With DFT (r2SCAN), we obtain for a substitutional B impurity at the Ga site neighboring the H interstitial (B_Ga–H_i) in GaAs (charge -1, C3v symmetry, atom: the defect's B, with 1 H and 3 As as neighbours) a largest eigenvalue of the on-site force-constant matrix (all other atoms held fixed) of 23.9 eV/Å², a second-largest eigenvalue of the single-atom Hessian (all other atoms frozen) of 11.3 eV/Å² and a smallest eigenvalue of the on-site force-constant matrix with all other atoms held fixed of 11.3 eV/Å².

Calculations on a substitutional B impurity at the Mg site neighboring a substitutional Ga impurity at the Mg site (BMg–GaMg) in MgO (charge +2, Cs symmetry, atom: the defect's B, with 3 O and 3 Mg as neighbours) with DFT (r2SCAN) yield a largest eigenvalue of the on-site force-constant matrix (all other atoms held fixed) of 41.3 eV/Å², a second-largest eigenvalue of the single-atom Hessian (all other atoms frozen) of 40.8 eV/Å² and a smallest eigenvalue of the on-site force-constant matrix with all other atoms held fixed of 17.2 eV/Å².

With DFT (r2SCAN), we obtain for N on the O site (NO) in sinoite (Si2N2O) (charge 0, Cs symmetry, atom: the defect's N, with 2 Si as neighbours) a largest eigenvalue of the on-site force-constant matrix (all other atoms held fixed) of 52.6 eV/Å², a second-largest eigenvalue of the single-atom Hessian (all other atoms frozen) of 8.82 eV/Å² and a smallest eigenvalue of the on-site force-constant matrix with all other atoms held fixed of 6.32 eV/Å².

With DFT (r2SCAN), we obtain for Si on Al's site next to Zn on Al's site in α-Al2O3 in R-3c (charge +1, C1 symmetry, atom: the defect's Si, with 6 O as neighbours) (remark: a nearby empty level may soften the modes too much) a largest eigenvalue of the on-site force-constant matrix (all other atoms held fixed) of 31.6 eV/Å², a second-largest eigenvalue of the single-atom Hessian (all other atoms frozen) of 28.0 eV/Å² and a smallest eigenvalue of the on-site force-constant matrix with all other atoms held fixed of 25.3 eV/Å².

Calculations on interstitial O neighboring interstitial O (O_i–O_i) in orthorhombic HfO2 in Pca21, No. 29 (charge 0, at a 3-fold site of O, C1 symmetry, atom: one of the defect's two O, with 1 O and 3 Hf as neighbours) with DFT (r2SCAN) yield a largest eigenvalue of the on-site force-constant matrix (all other atoms held fixed) of 29.6 eV/Å², a second-largest eigenvalue of the single-atom Hessian (all other atoms frozen) of 19.2 eV/Å² and a smallest eigenvalue of the on-site force-constant matrix with all other atoms held fixed of 4.71 eV/Å².

Calculations on a substitutional Si impurity at the Ge site (SiGe) in alpha-quartz GeO2 (charge 0, C2 symmetry, atom: the defect's Si, with 4 O as neighbours) with DFT (r2SCAN) yield a largest eigenvalue of the on-site force-constant matrix (all other atoms held fixed) of 48.6 eV/Å², a second-largest eigenvalue of the single-atom Hessian (all other atoms frozen) of 44.1 eV/Å² and a smallest eigenvalue of the on-site force-constant matrix with all other atoms held fixed of 42.7 eV/Å².

With DFT (r2SCAN), we obtain for a substitutional F impurity at the S site neighboring a substitutional O impurity at the S site (FS–OS) in molybdenite (MoS2) in P63/mmc, No. 194 (2H polytype, at the measured lattice, charge 0, Cs symmetry, atom: the defect's F, with 3 Mo and 1 O as neighbours) a largest eigenvalue of the on-site force-constant matrix (all other atoms held fixed) of 11.7 eV/Å², a second-largest eigenvalue of the single-atom Hessian (all other atoms frozen) of 6.27 eV/Å² and a smallest eigenvalue of the on-site force-constant matrix with all other atoms held fixed of 4.04 eV/Å².

Calculations on a substitutional N impurity at the O site neighboring a substitutional Y impurity at the Hf site (NO–YHf) in zircon-type HfSiO4 (charge 0, Cs symmetry, atom: the defect's N, with 1 Si, 1 Hf and 1 Y as neighbours) with DFT (r2SCAN) yield a largest eigenvalue of the on-site force-constant matrix (all other atoms held fixed) of 30.7 eV/Å², a second-largest eigenvalue of the single-atom Hessian (all other atoms frozen) of 7.27 eV/Å² and a smallest eigenvalue of the on-site force-constant matrix with all other atoms held fixed of 3.28 eV/Å².

With DFT (r2SCAN), we obtain for a substitutional F impurity at the O site neighboring a substitutional N impurity at the O site (FO–NO) in A-La2O3 (charge -2, at a 6-fold site of O and a 4-fold site of O, C1 symmetry, atom: the defect's F, with 6 La, 5 O and 1 N as neighbours) a largest eigenvalue of the on-site force-constant matrix (all other atoms held fixed) of 3.59 eV/Å², a second-largest eigenvalue of the single-atom Hessian (all other atoms frozen) of 2.78 eV/Å² and a smallest eigenvalue of the on-site force-constant matrix with all other atoms held fixed of 2.44 eV/Å².

With DFT (r2SCAN), we obtain for a substitutional N impurity at the O site neighboring a substitutional Sr impurity at the Hf site (NO–SrHf) in HfZrO4 in Pc, No. 7 (polar orthorhombic phase, Hf and Zr in alternate (001) planes, charge -1, at a 4-fold site of O, C1 symmetry, atom: the defect's N, with 1 O, 2 Zr, 1 Hf and 1 Sr as neighbours) a largest eigenvalue of the on-site force-constant matrix (all other atoms held fixed) of 25.7 eV/Å², a second-largest eigenvalue of the single-atom Hessian (all other atoms frozen) of 19.6 eV/Å² and a smallest eigenvalue of the on-site force-constant matrix with all other atoms held fixed of 9.88 eV/Å².

With DFT (r2SCAN), we obtain for a substitutional C impurity at the O site neighboring a substitutional Si impurity at the Ga site (CO–SiGa) in beta-Ga2O3 in C2/m, No. 12 (charge 0, at a 3-fold site of O and a 4-fold site of Ga, C1 symmetry, atom: the defect's Si, with 3 O and 1 C as neighbours) a largest eigenvalue of the on-site force-constant matrix (all other atoms held fixed) of 41.6 eV/Å², a second-largest eigenvalue of the single-atom Hessian (all other atoms frozen) of 35.3 eV/Å² and a smallest eigenvalue of the on-site force-constant matrix with all other atoms held fixed of 33.4 eV/Å².

Calculations on a substitutional B impurity at the Si site neighboring a Si monovacancy (BSi–VSi) in zinc-blende SiGe in F-43m, No. 216 (an ordered alloy, charge 0, Cs symmetry, atom: the defect's B, with 4 Ge as neighbours) with DFT (r2SCAN) (remark: the cell may be too small; may depend on the cell's size and k-points) yield a largest eigenvalue of the on-site force-constant matrix (all other atoms held fixed) of 12.2 eV/Å², a second-largest eigenvalue of the single-atom Hessian (all other atoms frozen) of 11.6 eV/Å² and a smallest eigenvalue of the on-site force-constant matrix with all other atoms held fixed of 8.87 eV/Å².